First-principles data

Calculations on NiMnSb6 [No. 12] with r²SCAN yield a net magnetic moment of 0.00 μB/atom. Calculations on CoLa5Ge2 [No. 55] with r²SCAN yield a net magnetic moment of 0.01 μB/atom. Calculations on NpCa2Li3S6 [No. 12] with r²SCAN yield a net magnetic moment of 0.00 μB/atom. Calculations on Na2CrTi2Se6 [P-1] with r²SCAN yield a net magnetic moment of 0.36 μB/atom. Calculations on sodium ozonide (NaO3) [No. 44] with r²SCAN yield a net magnetic moment of 0.00 μB/atom. Calculations on CoFr3Cl5 [No. 140] with r2SCAN+U+rVV10 yield a net magnetic moment of 0.33 μB/atom. Calculations on C4H14F6N2O6P2U2 [P21/c] with r2SCAN+rVV10 yield a net magnetic moment of 0.06 μB/atom. Calculations on InAgF6 [No. 148] with r²SCAN yield a net magnetic moment of 0.00 μB/atom. With r2SCAN+U, we obtain for WAmBa2O6 [No. 12] a net magnetic moment of 0.00 μB/atom. Calculations on AlPd8Ni2 [No. 12] with r²SCAN yield a net magnetic moment of 0.30 μB/atom. With r2SCAN+rVV10, we obtain for Ag3Cl3F [No. 63] a net magnetic moment of 0.05 μB/atom. Calculations on ZnCuCa4 [No. 123] with r²SCAN yield a net magnetic moment of 0.03 μB/atom. With r²SCAN, we obtain for Ru5VTi6 [No. 71] a net magnetic moment of 0.00 μB/atom. With r2SCAN+rVV10, we obtain for Np2LiKSe4 [No. 63] a net magnetic moment of 0.00 μB/atom. With r²SCAN, we obtain for CuAgF3 [No. 74] a net magnetic moment of 0.20 μB/atom. With r²SCAN, we obtain for CoNi2P [Pnma] a net magnetic moment of 0.43 μB/atom.